Simulation summary

| Formula | Symmetry | Case | experimental value | Method | Remark | Result |
|---|---|---|---|---|---|---|
| Cu1 O1 | P4$_2$/mmc | (101) slab, 10.1 Å thick film | Cu1 O1 (C2/c): work function = 5.34 eV (photoelectric threshold of semiconductor, surface possibly not fully clean) | PBE | - | work function 5.3 eV |
| Na2Li2B2O5 | P1 | - | - | LDA | - | hole mass (harmonic mean over directions) 3.485 m_e |
| Co | - | (0001) thin film, thickness t ≈ 14 Å | - | WC | - | net moment 1.7 μB/atom |
| As4 B3 Ga1 | P$\bar{4}$3m | - | - | LDA | - | hole mass (harmonic mean over directions) 0.206 m_e; energy of mixing from BAs and GaAs in the F-43m structure 183.4 meV/atom |
| Ga4 S1 Se3 | Cm | 2D form, 2L | - | HSE06@PBE | doubtful | electron affinity 3.4 eV |
| Ag1 Cl6 Cs1 Rb1 Sb1 | F$\bar{4}$3m | As atom occupying a Sb lattice site, 1 of 4 replaced | - | WC | doubtful: it includes the strain energy of another functional's geometry | substitution energy 0.7 eV |
| B2 CoFe | - | (110) slab, 6.0 Å thick film | - | PBE | - | mean distance to the nearest neighbour 2.434 Å; distance between the film's outermost nuclei 4.057 Å; shortest distance between two atoms 2.397 Å |
| W2MoSi6 | C222 | (001) surface, 19.8 Å film | - | PBEsol | - | mean distance to the nearest neighbour 2.514 Å; distance between the film's outermost nuclei 17.68 Å; shortest distance between two atoms 2.427 Å |